Simulation summary

intermetallic Pd5InAl2 (space group Pbam) was studied in r2SCAN+rVV10, where its magnetic moment equals 0.00 μB per atom.

Re2GaAl (space group P4mm) was studied in r2SCAN, where its magnetic moment equals 0.00 μB per atom.